| Compound | Space group | System | Functional | Theoretical smallest direct gap [eV] |
|---|---|---|---|---|
| Cs2LiAlF6 | P-3m1, #164 | on the lattice of Cs2LiRhF6 | LDA | 7.312 |